Computed values

Within r2SCAN+U, the (101) surface of TiWO5 [C2/m] (on: cation) is found to have an E_ad of H2O on a metal(loid) cation of -0.63 eV, an E_ad of NH3 on a metal(loid) cation of -0.82 eV and an E_ads(H2O) − E_ads(NH3) on a metal or metalloid ion of 0.19 eV.